{"compound": "m-ZrO2 (010) slab in vacuum (P21/c, 6 cation layers)", "system": "bare 2×1 slab", "method": "r2SCAN+rVV10", "remark": "not checked against measurements", "effective coordination number in cation layer 1 (counted from the surface, mean of both faces)": 5.2, "effective coordination number in cation layer 2 (counted from the surface, mean of both faces)": 6.4, "effective coordination number in cation layer 3 (counted from the surface, mean of both faces)": 6.5}
{"compound": "a free-standing (-101) film of 10 cation layers cut from monoclinic (P21/c) HfO2", "system": "bare", "method": "r2SCAN+rVV10", "remark": "not checked against measurements", "effective coordination number in cation layer 1 (counted from the surface, mean of both faces)": 5.0, "effective coordination number in cation layer 2 (counted from the surface, mean of both faces)": 6.8, "effective coordination number in cation layer 3 (counted from the surface, mean of both faces)": 6.7, "effective coordination number in cation layer 4 (counted from the surface, mean of both faces)": 6.8, "effective coordination number in cation layer 5 (counted from the surface, mean of both faces)": 6.8}
{"compound": "unsupported 8-cation-layer (101) slab cleaved from ferroelectric o-Hf0.5Zr0.5O2 (Pca21)", "system": "polar axis: c, cation order: alternating Hf/Zr planes, biaxial strain: +3%, adsorbates: none", "method": "r2SCAN+rVV10", "remark": "not checked against measurements; it may have no barrier to the lower form; only metastable", "effective coordination number in cation layer 1 (counted from the polarization's positive face)": 4.8, "effective coordination number in cation layer 2 (counted from the polarization's positive face)": 6.3, "effective coordination number in cation layer 3 (counted from the polarization's positive face)": 6.4, "effective coordination number in cation layer 4 (counted from the polarization's positive face)": 6.2, "effective coordination number in cation layer 5 (counted from the polarization's positive face)": 6.5, "effective coordination number in cation layer 6 (counted from the polarization's positive face)": 6.6}